When a thin film exposing the (100) face of BaRuIrAs2 (thickness ~8 Å, Cu replacing the outermost Ru atoms) is calculated with PBEsol, the near-Fermi-level density of states (DOS, window half-width ≈ 0.2 eV) is 0.403 states/eV per atom.

When an YScSe2(11-20) slab [R3m] (5.7 Å thick film) is calculated with PBEsol, the near-Fermi-level density of states (DOS, window half-width ≈ 0.2 eV) is 0.668 states/eV per atom.

When YScSi [I4/mmm] is calculated with PBEsol, the near-Fermi-level density of states (DOS, window half-width ≈ 0.2 eV) is 1.300 states/eV per atom.

When the (10-10) surface of TaWGe [P-62m] (12.2 Å film) is calculated with optB88-vdW, the near-Fermi-level density of states (DOS, window half-width ≈ 0.2 eV) is 0.558 states/eV per atom.

We ran HSE12 on an Au4Ag5In(1 0 0) slab [C2/m] (14.5 Å thick film) and found that its near-Fermi-level density of states (DOS, window half-width ≈ 0.2 eV) is 0.244 states/eV per atom.

When the (10-10) surface of MoVC2 [P-3m1] (9.9 Å film) is calculated with HSE06, the near-Fermi-level density of states (DOS, window half-width ≈ 0.2 eV) is 0.417 states/eV per atom.

We ran PBEsol on the (001) surface of LaAgZn2 [Pnma] (5.1 Å film) and found that its near-Fermi-level density of states (DOS, window half-width ≈ 0.2 eV) is 0.878 states/eV per atom.

We ran r2SCAN+rVV10 on an YCoGe2(1 0 0) slab [Cmcm] (10.2 Å thick film) and found that its near-Fermi-level density of states (DOS, window half-width ≈ 0.2 eV) is 0.735 states/eV per atom.

We ran BLYP on the (11-20) surface of ZrAuIn [P63/mmc] (9.6 Å film) and found that its near-Fermi-level density of states (DOS, window half-width ≈ 0.2 eV) is 0.654 states/eV per atom.

We ran HSE06 on V5Se2S2 [C2/m] and found that its near-Fermi-level density of states (DOS, window half-width ≈ 0.2 eV) is 0.428 states/eV per atom.

When the (101) surface of Pt3Ga [I4/mcm] (6.7 Å film) is calculated with r2SCAN+SOC, the near-Fermi-level density of states (DOS, window half-width ≈ 0.2 eV) is 0.740 states/eV per atom.

We ran r²SCAN on the (100) surface of Rh2Cu5 [C2/c] (11.4 Å film) and found that its near-Fermi-level density of states (DOS, window half-width ≈ 0.2 eV) is 1.028 states/eV per atom.

When the (100) surface of In6Ga2Bi [C2/m] (9.6 Å film) is calculated with r²SCAN (remark: doubtful), the near-Fermi-level density of states (DOS, window half-width ≈ 0.2 eV) is 0.394 states/eV per atom.

We ran PBEsol on a SrCoSi(1 0 0) slab [P4/nmm] (9.7 Å thick film) and found that its near-Fermi-level density of states (DOS, window half-width ≈ 0.2 eV) is 0.815 states/eV per atom.

When a TaPd3(10-10) slab [P6_3/mmc] (14.2 Å thick film) is calculated with HSE06, the near-Fermi-level density of states (DOS, window half-width ≈ 0.2 eV) is 0.424 states/eV per atom.

We ran HSE06 on a MgPtSn(10-10) slab [P-62m] (10.7 Å thick film) and found that its near-Fermi-level density of states (DOS, window half-width ≈ 0.2 eV) is 0.326 states/eV per atom.

When a Nb6Mn7(10-11) slab [R-3m] (4.1 Å thick film) is calculated with r²SCAN, the near-Fermi-level density of states (DOS, window half-width ≈ 0.2 eV) is 1.018 states/eV per atom.

We ran HSE06 on a Hf4Mn(1 1 0) slab [I4/m] (10.9 Å thick film) and found that its near-Fermi-level density of states (DOS, window half-width ≈ 0.2 eV) is 0.945 states/eV per atom.

We ran HSE12s on a ScHfAu4(0 1 0) slab [C2/m] (8.8 Å thick film) and found that its near-Fermi-level density of states (DOS, window half-width ≈ 0.2 eV) is 0.361 states/eV per atom.

We ran optPBE-vdW on ScTiCo2 [Fm-3m] and found that its near-Fermi-level density of states (DOS, window half-width ≈ 0.2 eV) is 0.710 states/eV per atom, its average Fermi velocity is 3.303 10⁵ m/s, its spin polarization around the Fermi energy is 24.83 % and its largest single-site spin moment (m_max) is 0.631 μ_B.

When a WTi3Mo2C6(1 0 0) slab [C2/m] (13.7 Å thick film) is calculated with vdW-DF3-opt2, the near-Fermi-level density of states (DOS, window half-width ≈ 0.2 eV) is 0.402 states/eV per atom.

When the (001) surface of CaZn3Ge2 [C2/m] (13.5 Å film) is calculated with r²SCAN, the near-Fermi-level density of states (DOS, window half-width ≈ 0.2 eV) is 0.249 states/eV per atom.

When a Ti2Ge(1 0 1) slab [I4/mcm] (15.6 Å thick film) is calculated with PBEsol, the near-Fermi-level density of states (DOS, window half-width ≈ 0.2 eV) is 0.751 states/eV per atom.

When a CaYPd4Al2(11-20) slab [P-6m2] (4.3 Å thick film) is calculated with HSE12s (remark: doubtful), the near-Fermi-level density of states (DOS, window half-width ≈ 0.2 eV) is 0.501 states/eV per atom.